Simulation summary

Crystal; Case; Theory; Remark; Result
amorphous In-Ga-Zn oxide (In:Ga:Zn = 3:1:1); "In atom (bonded to 5 O; 3.95 Å from the defect) at an O vacancy (charge +2; the missing O was bonded to 4 In; nearest metals In at 2.2 Å, In at 2.4 Å, In at 2.5 Å, In at 2.8 Å and Zn at 3.3 Å)"; HSE06 on r2SCAN geometries; "such values missed their lab check, which had only other elements; a learned potential made the glass; includes a lasting rearrangement of the glass"; ¹¹⁵In quadrupole coupling C_Q (eQV_zz/h) -356 MHz
amorphous In-Ga-Zn oxide (In:Ga:Zn = 1:3:6); "In atom (bonded to 6 O; 2.80 Å from the defect) at interstitial H (charge +1; as a hydroxyl; nearest metals Zn at 2.4 Å, Zn at 2.4 Å, Zn at 2.5 Å, In at 2.8 Å and Ga at 2.8 Å)"; HSE06 on r2SCAN geometries; "such values missed their lab check, which had only other elements; a learned potential made the glass; includes a lasting rearrangement of the glass"; ¹¹⁵In quadrupole coupling C_Q (eQV_zz/h) -82 MHz
amorphous oxide with a metal composition of In:Ga:Zn = 4:1:1; "In atom (bonded to 6 O; 3.92 Å from the defect) at an O vacancy (charge 0; the missing O was bonded to 2 In, 1 Ga and 1 Zn; nearest metals Zn at 1.7 Å, Ga at 2.0 Å, In at 2.4 Å, In at 2.6 Å and Ga at 3.2 Å)"; HSE06 on r2SCAN geometries; "such values missed their lab check, which had only other elements; a learned potential made the glass"; ¹¹⁵In quadrupole coupling C_Q (eQV_zz/h) 143 MHz
amorphous In-Ga-Zn oxide (In:Ga:Zn = 3:2:1); In atom (bonded to 6 O at 2.07 to 2.51 Å), defect-free, quenched sample 4; HSE06 on r2SCAN geometries; "such values missed their lab check, which had only other elements; a learned potential made the glass"; ¹¹⁵In quadrupole coupling C_Q (eQV_zz/h) -340 MHz
amorphous In-Ga-O with In:Ga = 3:1; "In atom (bonded to 6 O; 3.07 Å from the defect) at interstitial H (charge +1; as a hydroxyl; nearest metals In at 2.5 Å, In at 2.7 Å, In at 2.9 Å, In at 3.0 Å and In at 3.1 Å)"; LAK on r2SCAN geometries; "such values missed their lab check, which had only other elements; a learned potential made the glass"; ¹¹⁵In quadrupole coupling C_Q (eQV_zz/h) 134 MHz
amorphous In-Ga-Zn oxide (In:Ga:Zn = 2:3:1); "In atom (bonded to 6 O; 2.48 Å from the defect) at interstitial H (charge +1; as a hydroxyl; nearest metals Ga at 2.4 Å, In at 2.5 Å, Ga at 2.5 Å, Ga at 2.8 Å and Ga at 3.0 Å)"; HSE06 on r2SCAN geometries; "such values missed their lab check, which had only other elements; a learned potential made the glass; includes a lasting rearrangement of the glass"; ¹¹⁵In quadrupole coupling C_Q (eQV_zz/h) 213 MHz
amorphous In-Ga-Zn oxide (In:Ga:Zn = 5:1:6); "In atom (bonded to 5 O; 3.73 Å from the defect) at an O vacancy holding two H (charge +2; as one H on metal and a hydroxyl; the missing O was bonded to 4 Zn; nearest metals Zn at 1.9 Å, Zn at 1.9 Å, Zn at 2.0 Å, Zn at 2.0 Å and Ga at 3.6 Å)"; r2SCAN; "such values missed their lab check, which had only other elements; a learned potential made the glass"; "¹¹⁵In quadrupole coupling C_Q (eQV_zz/h) -255 MHz; quadrupolar asymmetry parameter ηQ 0.67"
amorphous In-Ga oxide (In:Ga = 2:1); "In atom (bonded to 5 O; to 6 O without the defect; 2.28 Å from the defect) at an O vacancy (charge +2; the missing O was bonded to 2 In and 1 Ga; nearest metals Ga at 2.1 Å, In at 2.3 Å, In at 2.4 Å, In at 3.4 Å and In at 3.6 Å)"; r2SCAN; "such values missed their lab check, which had only other elements; a learned potential made the glass"; "¹¹⁵In quadrupole coupling C_Q (eQV_zz/h) 111 MHz; quadrupolar asymmetry parameter ηQ 0.10"
amorphous In-Ga oxide (In:Ga = 1:2); "In atom (with a share of the trapped electrons; neighbours O at 2.12, 2.14 and 2.16 Å; nearest metal Ga at 2.74 Å; 1.78 Å from the defect) at an O vacancy (charge 0; the missing O was bonded to 2 In and 1 Ga; nearest metals In at 1.8 Å, Ga at 1.8 Å, In at 2.5 Å, Ga at 3.6 Å and Ga at 3.6 Å)"; r2SCAN; "such values missed their lab check, which had only other elements; a learned potential made the glass"; "¹¹⁵In quadrupole coupling C_Q (eQV_zz/h) -267 MHz; quadrupolar asymmetry parameter ηQ 0.54"
amorphous In-Zn oxide (In:Zn = 5:1); "In atom (bonded to 5 O; 3.63 Å from the defect) at an O vacancy holding two H (charge 0; as two H on metals; the missing O was bonded to 3 In; nearest metals In at 2.0 Å, In at 2.3 Å, In at 2.5 Å, Zn at 2.9 Å and In at 3.4 Å)"; r2SCAN; "such values missed their lab check, which had only other elements; a learned potential made the glass"; "¹¹⁵In quadrupole coupling C_Q (eQV_zz/h) -112 MHz; quadrupolar asymmetry parameter ηQ 0.71"
amorphous In-Ga oxide (In:Ga = 1:1); "In atom (bonded to 6 O; to 5 O without the defect; 2.91 Å from the defect) at interstitial H (charge -1; as a hydroxyl; nearest metals Ga at 2.6 Å, In at 2.7 Å, In at 2.9 Å, In at 2.9 Å and Ga at 2.9 Å)"; HSE06 on r2SCAN geometries; "such values missed their lab check, which had only other elements; a learned potential made the glass; metals trap two of the electrons, and in HSE06 such forms are almost never as stable as charge +1"; ¹¹⁵In quadrupole coupling C_Q (eQV_zz/h) 323 MHz
amorphous In-Ga-Zn oxide (In:Ga:Zn = 10:1:1); "In atom (with a share of the trapped electrons; neighbours O at 2.12, 2.12 and 2.14 Å; nearest metal Ga at 2.69 Å; 2.64 Å from the defect) at interstitial H (charge -1; as a hydroxyl; nearest metals In at 2.6 Å, In at 2.6 Å, In at 2.8 Å, In at 2.9 Å and Zn at 2.9 Å)"; r2SCAN; "such values missed their lab check, which had only other elements; a learned potential made the glass; metals trap two of the electrons, and in HSE06 such forms are almost never as stable as charge +1; includes a lasting rearrangement of the glass"; "¹¹⁵In quadrupole coupling C_Q (eQV_zz/h) 245 MHz; quadrupolar asymmetry parameter ηQ 0.65"
In2O3 (amorphous); "In atom (bonded to 6 O; 3.91 Å from the defect) at interstitial H (charge -1; as H on metal; nearest metals In at 2.0 Å, In at 2.1 Å, In at 2.4 Å, In at 2.8 Å and In at 3.3 Å)"; LAK on r2SCAN geometries; "such values missed their lab check, which had only other elements; a learned potential made the glass; usually not the lowest form at this charge"; ¹¹⁵In quadrupole coupling C_Q (eQV_zz/h) 189 MHz
amorphous In-Zn oxide (In:Zn = 1:3); "In atom (bonded to 5 O; 3.45 Å from the defect) at an O vacancy with one H 2.5 Å away (charge -1; as H on metal; the missing O was bonded to 1 In and 3 Zn; the metals nearest to the vacant site are Zn at 1.5 Å, Zn at 1.7 Å, In at 2.1 Å, Zn at 2.1 Å and Zn at 3.1 Å)"; HSE06 on r2SCAN geometries; "such values missed their lab check, which had only other elements; a learned potential made the glass; it may ionize in a larger cell; metals trap two of the electrons, and in HSE06 such forms are almost never as stable as charge +1"; ¹¹⁵In quadrupole coupling C_Q (eQV_zz/h) 210 MHz
amorphous In-Ga-Zn oxide (In:Ga:Zn = 2:1:1); In atom (bonded to 6 O at 2.12 to 2.34 Å), defect-free, quenched sample 8; r2SCAN; "such values missed their lab check, which had only other elements; a learned potential made the glass"; "¹¹⁵In quadrupole coupling C_Q (eQV_zz/h) 203 MHz; quadrupolar asymmetry parameter ηQ 0.83"
amorphous In-Ga-O with In:Ga = 1:5; In atom (bonded to 6 O at 2.08 to 2.65 Å), pristine structure from quench run 3; r2SCAN; "such values missed their lab check, which had only other elements; a learned potential made the glass"; "¹¹⁵In quadrupole coupling C_Q (eQV_zz/h) -246 MHz; quadrupolar asymmetry parameter ηQ 0.29"